First-principles data

| crystal | space group | case | method | remark | formation enthalpy [eV] |
|---|---|---|---|---|---|
| Ca1 Ga2 Ge2 Sr2 | No. 71 | neutral Ca-on-Sr antisite defect (CaSr), relative to the pure elements, supercell of 35 atoms | vdW-DF | doubtful: it includes the strain energy of another functional's geometry | -0.06 |
| ordered Ga0.5Al0.5As0.5Sb0.5 | No. 156 | neutral As-on-Sb antisite defect (AsSb), relative to the pure elements, supercell of 36 atoms | MS2 | doubtful: it includes the strain energy of another functional's geometry | -0.74 |
| B2 O6 Pb1 Sr1 | No. 148 | neutral Sr-site vacancy (VSr), relative to the pure elements, supercell of 40 atoms | PBEsol | - | 10.71 |
| Au10 Ca1 Pd2 | No. 2 | neutral Au-site vacancy (VAu) (10-fold site), relative to the pure elements, supercell of 26 atoms | r²SCAN | - | 0.74 |
| Ca4 Sc1 Te8 Y3 | No. 166 | neutral Ca-on-Te antisite defect (CaTe) (next to 3 Ca, 1 Sc and 2 Y), relative to the pure elements, supercell of 32 atoms | r²SCAN | - | 5.55 |
| Al6 Ga3 Zn2 | No. 166 | neutral Ga-site vacancy (VGa) (site 1 of 2), relative to the pure elements, supercell of 44 atoms | PET-MAD-S 1.6 (machine-learned potential) | - | 0.07 |
| TaBSe | R-3m | neutral Ta interstitial, 24-atom cell, from the pure elements | rVV10 | - | 3.85 |
| ordered Ga0.125Al0.875As0.5Sb0.5 | No. 160 | neutral Ga-on-Al antisite defect (GaAl) (site 6 of 7), relative to the pure elements, supercell of 48 atoms | PBEsol | - | 0.00 |
| CdHgZn6Te8 | Cm | neutral Te vacancy (site 2 of 8), 32-atom cell, from the pure elements | r²SCAN | - | 3.22 |
| Ca2 Rh1 | No. 140 | neutral Rh-site vacancy (VRh), Ca-rich limit, 24-atom supercell | PBEsol | - | 0.11 |
| Hf6VC7 | C2/m | neutral C vacancy (site 2 of 4), 42-atom cell, from the pure elements | r²SCAN | - | 1.37 |
| C3 Si2 W1 | No. 156 | neutral C-site vacancy (VC) (next to 4 Si), relative to the pure elements, supercell of 24 atoms | SevenNet-l3i5 (machine-learned potential) | - | 2.95 |
| As1 Ge5 La8 | No. 82 | neutral La-site vacancy (VLa) (site 1 of 2), relative to the pure elements, supercell of 28 atoms | BEEF-vdW | doubtful: it includes the strain energy of another functional's geometry | 2.51 |
| Pd4 Sb3 Sn1 Sr2 | No. 115 | neutral Sr self-interstitial (Sr_i), relative to the pure elements, supercell of 30 atoms | r²SCAN | - | 2.28 |
| Ge6 S1 Sn1 Te6 | No. 8 | neutral Te-on-Ge antisite defect (TeGe) (site 5 of 6), relative to the pure elements, supercell of 42 atoms | MACE-MPA-0 (machine-learned potential) | - | 0.62 |
| Cd1 Hg2 Se1 Te2 | No. 44 | neutral Te-site vacancy (VTe) (next to 2 Cd and 2 Hg), relative to the pure elements, supercell of 30 atoms | PET-MAD-S 1.6 (machine-learned potential) | - | 1.86 |
| CaAu10Ag2 | P-1 | neutral Au-on-Ag antisite, 26-atom cell, from the pure elements | HSE06 | doubtful: it includes the strain energy of another functional's geometry | -0.10 |
| Al1 C1 La1 Y2 | No. 123 | neutral Al-on-La antisite defect (AlLa), relative to the pure elements, supercell of 40 atoms | PET-OMat-S (machine-learned potential) | - | 0.90 |
| Hf1 Ir1 Rh1 Sn1 | No. 119 | neutral Hf-site vacancy (VHf), relative to the pure elements, supercell of 32 atoms | SevenNet-l3i5 (machine-learned potential) | doubtful: it relaxed to a cell whose proportions differ from the given one's by over 8% | 2.03 |
| ordered ZrBr2.5Cl0.5 | No. 38 | neutral Zr self-interstitial (Zr_i), relative to the pure elements, supercell of 32 atoms | r2SCAN+D3(BJ) | - | 1.97 |
| ordered NbAs0.25P0.75 | No. 7 | neutral As-site vacancy (VAs), relative to the pure elements, supercell of 32 atoms | MACE-MPA-0 (machine-learned potential) | - | 2.71 |
| ordered In0.5Al1.5BP3 | No. 156 | neutral B-site vacancy (VB) (site 1 of 2), relative to the pure elements, supercell of 36 atoms | SevenNet-0+D3(BJ) (machine-learned potential) | - | 1.45 |
| Nb13W3 | Amm2 | neutral Nb vacancy (site 7 of 7), 32-atom cell, Nb-rich | HSE06 | doubtful: it includes the strain energy of another functional's geometry | 2.98 |
| HfFe4Al | F-43m | neutral Hf vacancy, 24-atom cell, from the pure elements | SCAN+rVV10 | doubtful: it includes the strain energy of another functional's geometry | 4.22 |